Calculated properties

Mn(SO4)F (space group #2) was studied in r2SCAN+U, where its calculated direct gap Eg^dir equals 1.43 eV.